According to r2SCAN+rVV10, GeSb4Se4 in #164 has a magnetic moment per atom of 0.00 μB/atom. According to Boltzmann equation in PET-MAD, on a structure that the potential relaxed and DFT didn't, InNi2Sc6 in #71 (temperature: 300) (remark: without scattering by electrons; metallic, and in good metals electrons carry most of the heat; the lattice part leaves out scattering by electrons, so may be too high) has a directionally averaged lattice contribution to the thermal conductivity at room temperature (MLFF + BTE) of 1.92 W/(m·K), a MLIP-BTE lattice thermal conductivity κ_L in the best-conducting direction at room temperature of 2.02 W/(m·K), a LTC in the most thermally resistive direction at room temperature from the phonon Boltzmann equation with MLIP force constants of 1.73 W/(m·K), a κ_L anisotropy (max/min) at room temperature from the phonon BTE with an ML potential of 1.17, an orientation-averaged phonon thermal conductivity at room temperature excluding phonon-isotope scattering (BTE with MLIP force constants) of 1.92 W/(m·K) and a MLIP lattice thermal conductivity in the a direction at room temperature from the phonon BTE of 2.00 W/(m·K).